r2SCAN run on Ba₃Sn₂ (P4₃2₁2, tetragonal) finished: ν of the strongest IR band = 92 cm^-1, absolute infrared intensity of the most intense band = 180 km/mol, ΣI_IR = 718 km/mol, max. polar LO freq. = 142 cm^-1